* yttrium oxytelluride (Y<sub>2</sub>O<sub>2</sub>Te) (I4/mmm), +1.6% biaxial strain in the (110) plane: DFT-HSE06 calculated lowest direct bandgap 2.997 eV
* LiSb3O4Cl2 (Amm2): r2SCAN+rVV10 calculated lowest direct bandgap 2.981 eV
* lithium hexafluorosilicate (Li<sub>2</sub>SiF<sub>6</sub>) (P-31m): DD-RSH-CAM calculated lowest direct bandgap 16.21 eV
* Cu3PS4 (I-42m): GW (G0W0 from PBEsol) calculated lowest direct bandgap 1.723 eV